Calculations on Ba2VOF6 (Cc) with r²SCAN+U yield a bulk modulus of 63 GPa. With r2SCAN meta-GGA, we obtain for ordered Ba0.5Sr0.5Ga2O4 (P-31m) a bulk modulus of 101 GPa. Calculations on Sc2ZrNi4Si4 (Immm) with r2SCAN meta-GGA yield a bulk modulus of 161 GPa. Calculations on MnPd6Cu5 (Cmmm) with r2SCAN meta-GGA yield a bulk modulus of 167 GPa. With r2SCAN meta-GGA, we obtain for Ti2AuGa3 (Imm2) a bulk modulus of 132 GPa. Calculations on CaCl2-type CaBr2 with r²SCAN+rVV10 yield a bulk modulus of 26 GPa. With r2SCAN meta-GGA, we obtain for LaYMn4Ge4 (P4/mmm) a bulk modulus of 82 GPa. With r²SCAN+rVV10, we obtain for TiNbTe4 (P2/m) a bulk modulus of 32 GPa. Calculations on Ba3Cu2Zn2P4 (P-3m1) with r2SCAN meta-GGA yield a bulk modulus of 64 GPa. Calculations on Sc6BS5 (C2/m) with r2SCAN meta-GGA yield a bulk modulus of 102 GPa. With r2SCAN meta-GGA, we obtain for Y4MgPd (F-43m) a bulk modulus of 51 GPa. Calculations on Y2AuIn8 (P4/mmm) with r2SCAN meta-GGA yield a bulk modulus of 62 GPa. With r²SCAN+U, we obtain for 2H delafossite CuFeO2 a bulk modulus of 161 GPa. Measurements on CuFeO2 (delafossite, R-3m) find a bulk modulus of 156 GPa (powder, 3rd-order Birch-Murnaghan fit, high-pressure XRD). With r2SCAN meta-GGA, we obtain for Y6ZnSi2 (Immm) a bulk modulus of 60 GPa. Calculations on La2PtAgZn (P21/m) with r2SCAN meta-GGA yield a bulk modulus of 54 GPa. With r2SCAN meta-GGA, we obtain for Ti6Sb2P (P-62m) a bulk modulus of 131 GPa.